First-principles data

We ran r2SCAN+rVV10 on the band of the antisymmetric C-F stretch of CF bonded to C and two F (mixed with the skeletal bend at C bonded to C and three F; the higher in wavenumber of 2 such; one mode per cell) at the reacting site after the step OH* + CF3COOH → O2CCF3* + H2O on hydroxylated monoclinic HfO2(-111), with 2.3 terminal OH and 2.3 bridging OH per nm² (1.3 nm² cell) (remark: such values missed their lab check in r2SCAN+rVV10; the product may have lower forms) and found that its harmonic vibrational frequency is 1218 cm^-1 and its harmonic wavenumber with deuterium substituted for hydrogen is 1218 cm^-1.